Computed values

Ta3W2C5 in Immm, (010) surface, 4.4 Å film
functional: r2SCAN
surface formation energy: 1.52 J/m^2

InAuZrTe₃ in P2₁/m, (010) facet, 4.1 Å thick film
functional: HISS
calculated lowest direct band-gap energy E_dir: 1.970 eV

In2Ga3Sb5 in I-4m2, neutral Ga vacancy (site 2 of 2), 30-atom cell, from the pure elements
functional: HSE06
remark: doubtful: it includes the strain energy of another functional's geometry
formation enthalpy: 3.13 eV

Cu₃Nb₂O₈ in P1̄, (001) facet, 17.3 Å thick film
functional: PBEsol
remark: not the ground state
E_vac − EF: 6.93 eV